Calculated properties

When the conversion of adsorbed PtF₆ and adsorbed silicon into adsorbed PtF₅ and adsorbed SiF on Pt(111) is calculated with rev-vdW-DF2 (remark: the saddle is only one stage's, and another may be higher; DFT didn't follow the whole path), the length of the breaking Pt-F bond in the transition state is 1.97 angstrom, the TS F···Si distance (bond formation) is 2.59 angstrom, the imaginary frequency of the transition state (magnitude, rigid slab) is 67 cm⁻¹, the q_ads(TS), net Bader charge is -0.03 e and the zero-point vibrational energy correction to the forward reaction barrier is -0.02 eV.

We ran HISS on the (Al_Si + Sn_Si) complex in low quartz (silicon dioxide) (total spin moment of 0 μB in the -1 charge state and 1 μB in the -2 charge state) (remark: the same atoms are lower as another defect; the pair isn't bound at some charges; such barriers missed their lab check, and real ones can be far lower) and found that its electron capture barrier Eb (classical, CCD, initial charge state q = -1) is 0.26 eV and its non-radiative electron-capture barrier by Marcus theory, starting from charge state -1 is 0.18 eV.

When HfO₂, tetragonal, S.G. P42/nmc, cation sites 12.5% Sc and 6.25% Mo (zero pressure, one Hf₂₆Sc₄Mo₂O₆₄ SQS) is calculated with r2SCAN+rVV10 (remark: not checked against measurements; the tetragonal cell is distorted, and is tetragonal only on average), the shortest axis of the pseudocubic unit cell is 5.046 angstrom, the middle pseudocubic lattice parameter is 5.067 angstrom and the longest pseudocubic lattice parameter is 5.160 angstrom.

We ran DFT (LDA) on α-In₂Se₃-prototype monolayer AlInS₂Se (top to bottom S-In-Se-Al-S) (AbCaB phase, octahedral–octahedral, middle anion central, in-plane lattice held at the polar value, zero at the polar form with the fourfold cation beneath) (remark: not checked against measurements) and found that its energy difference ΔE with respect to the polar phase is -33.93 meV per 5-atom cell.

We ran r2SCAN+rVV10 with HSE06 band edges on the point defect Niᵢ in monoclinic arsenic(III) telluride (at the chemical-potential limit giving the lowest formation energy, Δμ(Ni) = -0.86 eV (elemental reference)) (remark: a lower state may be missing; not checked against measurements) and found that its defect formation energy ΔHD,q (q = +2, EF = EV) is 1.02 eV, its defect formation energy ΔHD,q (q = +1, EF = EV) is 1.07 eV, its defect formation energy ΔHD,q (q = 0, EF = EV) is 1.04 eV and its formation energy for EF in the middle of the band gap is 1.04 eV.

When a Zn atom (neighbours O at 2.01, 2.02, 2.03 and 2.07 Å; nearest metal Ga at 2.73 Å; 2.53 Å from the defect) at an O vacancy holding one H (charge 0; as H on metal; the missing O was bonded to 2 Ga and 1 Zn; nearest metals Ga at 1.7 Å, Ga at 1.9 Å, Zn at 2.6 Å, Ga at 3.0 Å and Ga at 3.2 Å) in a-InGaZnO (In:Ga:Zn = 1:2:1) is calculated with HSE06 on r2SCAN geometries (remark: not checked against measurements; a learned potential made the glass; it may ionize in a larger cell; the isotropic part lacks core polarization; this form is never the stable one in HSE06), the A_iso(⁶⁷Zn) is 95.0 MHz, the ⁶⁷Zn hyperfine coupling Axx (smallest-magnitude principal value) is 88.0 MHz, the ⁶⁷Zn hyperfine coupling Ayy (intermediate-magnitude principal value) is 91.0 MHz and the ⁶⁷Zn hyperfine principal value (largest in magnitude) is 106 MHz.

When the ligand transfer F* + Ga(CH3)3 → CH3* + GaF(CH3)2, which hands CH3 to a top Zr atom (originally bonded to 6 F) on β-phase ZrF₄(1̄11) (A = 1.80 nm² per surface cell) is calculated with transition-state theory on RPBE//r2SCAN+rVV10 (remark: r2SCAN+rVV10 missed its lab check on barriers; a higher saddle may lie on the way; a lower path may exist; the products lie above the transition state), the log10 of the rate per vacant site in s⁻¹ for barrier crossing from the gas phase, 1 Torr and 150 °C is -13.4, the log10 of the rate per vacant site in s⁻¹ for barrier crossing from the gas phase, 1 Torr and 250 °C is -11.0 and the log10 of the rate per vacant site in s⁻¹ for barrier crossing from the gas phase, 1 Torr and 350 °C is -9.4.

When adsorption structure of CF₂ on bare, non-hydroxylated m-ZrO₂(001) (coverage 0.93 per nm², reacted: split into CF (on O and Zr) and F (on Zr), 1 C-F bond opened) is calculated with RPBE-D3//r2SCAN+rVV10 (remark: not checked against measurements; the surface is metastable, as it has a lower form; other products may be lower), the E_ads for reactive adsorption from the gas phase (negative if exothermic) is -3.55 eV.